Mg_i migration in rutile SnO2 (path: the lowest for long-range travel along one line, charge +2) was studied in DFT (PBEsol) (remark: not checked against measurements), where its hydrostatic component of the migration elastic dipole, saddle vs orientation-averaged minimum, positive for lattice expansion equals 2.4 eV.